1. gas-phase dissociative ionization e⁻ + As(OH)(OiPr)2 → As(OH)(OiPr) + OiPr⁺ (rearranged) + 2 e⁻: PBE0-D3(BJ)//ωB97X-D3(BJ) (remark: not checked against measurements) reaction threshold energy from thermochemistry at 0 K 8.93 eV